First-principles data

According to DFT-PBE, Sn5MgO6 [Cm] (+2.4% uniaxial strain along [010]) has a direction-averaged hole mass mh (harmonic mean) of 1.154 m₀, a total energy per atom referenced to zero strain of 4.700 meV atom⁻¹ and a σ (uniaxial, tension positive) of 3.498 GPa.

At the revTPSS level, HfGeO4 [P-421m] (+2.4% biaxial strain in the (001) plane) shows a direction-averaged hole mass mh (harmonic mean) of 1.947 m₀, a total energy per atom referenced to zero strain of 12.95 meV atom⁻¹ and a mean in-plane stress σ∥ (positive = tensile) of 7.800 GPa.

According to DFT-PBE, Al2Y2ScN5 [C2/m] has a direction-averaged hole mass mh (harmonic mean) of 0.442 m₀.

According to PBE+D2, Ge5Si7 [P3m1] has a direction-averaged hole mass mh (harmonic mean) of 0.177 m₀.

At the RPBE level, wurtzite BP (+1% biaxial strain in the (0001) plane, other dimensions held) shows a direction-averaged hole mass mh (harmonic mean) of 0.359 m₀.

At the DFT (LDA) level, CuNaBr2 [P4/mmm] (remark: doubtful: the gap is so narrow that the bands may be inverted) shows a direction-averaged hole mass mh (harmonic mean) of 0.671 m₀.

According to DFT-PBE, Ti2PbSrO6 [Imm2] (-1.5% uniaxial strain along [001]) (remark: doubtful) has a direction-averaged hole mass mh (harmonic mean) of 1.429 m₀.

According to PBE+D3(BJ), C5Si [P3m1] has a direction-averaged hole mass mh (harmonic mean) of 0.533 m₀.

At the DFT-PBE level, ordered Sn0.5Ge0.5Se0.25S0.5Te0.25 [P1] shows a direction-averaged hole mass mh (harmonic mean) of 0.706 m₀.

At the LAK level, Al3In2B3N8 [Pm] shows a direction-averaged hole mass mh (harmonic mean) of 0.672 m₀.

At the DFT-PBEsol level, SnTiCa2O6 [P4/mmm] (remark: doubtful) shows a direction-averaged hole mass mh (harmonic mean) of 1.136 m₀.

According to DFT-PBEsol, ordered CdGe0.5Si0.5N2 [P2_1] has a direction-averaged hole mass mh (harmonic mean) of 1.108 m₀.

At the DFT-r2SCAN level, K2S2O4ClF [Pm] (remark: doubtful) shows a direction-averaged hole mass mh (harmonic mean) of 0.659 m₀.

According to PBE+D3, ordered Sn0.5Ge0.5Si2N4 [Pm] (-2.4% uniaxial strain along [100]) has a direction-averaged hole mass mh (harmonic mean) of 1.458 m₀.

According to PBE+U, ordered Sn0.5Ge0.5O2 [P-42_1m] has a direction-averaged hole mass mh (harmonic mean) of 1.459 m₀.

At the AM05 level, CaH12O6Br2 [P321] shows a direction-averaged hole mass mh (harmonic mean) of 1.353 m₀.

According to DFT-PBE, ordered Ba2Hf1.5Zr0.5O5S [P4mm] (+1% biaxial strain in the (001) plane) has a direction-averaged hole mass mh (harmonic mean) of 0.619 m₀, a total energy per atom referenced to zero strain of 3.059 meV atom⁻¹ and a mean in-plane stress σ∥ (positive = tensile) of 3.085 GPa.

According to DFT-PBE, AlN (+2% uniaxial strain along [0001], other dimensions held) has a direction-averaged hole mass mh (harmonic mean) of 0.733 m₀, a total energy per atom referenced to zero strain of 4.630 meV atom⁻¹ and a σ (uniaxial, tension positive) of 7.090 GPa.

According to DFT-PBEsol, Sr3SeTe2 [P-6m2] (on the lattice of Ca3SeTe2) has a direction-averaged hole mass mh (harmonic mean) of 0.464 m₀.

At the DFT-PBE level, In2GaBN4 [Pm] shows a direction-averaged hole mass mh (harmonic mean) of 0.239 m₀.

According to r²SCAN+SOC, Mo2GaLiO8 [P-1] (remark: doubtful) has a direction-averaged hole mass mh (harmonic mean) of 6.159 m₀.

At the DFT (LDA) level, SiC3O8 [C2] shows a direction-averaged hole mass mh (harmonic mean) of 1.748 m₀.

At the WC level, Ag4NaBr5 [C2/m] (+2.4% biaxial strain in the (001) plane, other dimensions held) (remark: doubtful) shows a direction-averaged hole mass mh (harmonic mean) of 0.700 m₀.

At the DFT-PBE level, ScAuSSe [R3m] shows a direction-averaged hole mass mh (harmonic mean) of 0.242 m₀.